Computed values

Calculations on gaseous SnOCl (name: chlorooxotin) with binary-encounter-Bethe (BEB) theory on Hartree-Fock orbitals with an ωB97M-V threshold (remark: not checked against measurements) yield an electron-impact ionization rate coefficient (Maxwellian electrons, kT = 2 eV) of 1.8e-16 m³/s, an electron-impact ionization rate coefficient (Maxwellian electrons, kT = 3 eV) of 1.6e-15 m³/s, an electron-impact ionization rate coefficient (Maxwellian electrons, kT = 5 eV) of 1.1e-14 m³/s and an electron-impact ionization rate coefficient (Maxwellian electrons, kT = 10 eV) of 5.8e-14 m³/s.